{"formula": "amorphous InGaZnO₄ with a low mass density of 5.24 g cm⁻³", "case": "O atom (bonded to 2 In and 1 Zn at 2.00 to 2.08 Å), pristine, quenched model 8", "xc": "HSE06 on r2SCAN geometries", "remark": "such values missed their lab check; a learned potential made the glass", "¹⁷O C_Q [MHz]": 6.24}